First-principles data

revPBE predicts that B2 AuZn [Pm-3m] has a DOS within ~0.2 eV of EF of 0.236 states/eV per atom and an avg. Fermi velocity vF of 15.03 10⁵ m/s.